Computed values

Y5SiSe4 (I4/m, #87) / PBEsol / elastic stiffness c33 218.0 GPa / elastic stiffness c44 30.47 GPa / νH 0.258 / longitudinal wave speed cL in a polycrystal 5.086 km/s / polycrystalline shear wave velocity 2.904 km/s / θD^el 336.3 K
C28H24N2O4S4 (P-1), at 3 GPa / rVV10 (remark: doubtful: the cell isn't fully relaxed) / directional harmonic mean hole mass ⟨1/mh*⟩⁻¹ 5.773 m₀
CaLa2RhO6 (R-3), -1.5% biaxial strain in the (0001) plane / r2SCAN / cell parameter a 5.806 Å / unit-cell edge length c 13.76 Å / density 6.406 g/cm³ / average nearest-neighbour interatomic distance 2.084 Å / d_min(Rh–first shell) 1.984 Å / largest Rh–ligand distance in the first coordination shell 1.984 Å
Zn2Sn2SeTe3 (Cm, #8) / PET-MAD-S 1.6 (machine-learned potential) (remark: without LO-TO splitting) / highest Γ-point phonon frequency 183 cm^-1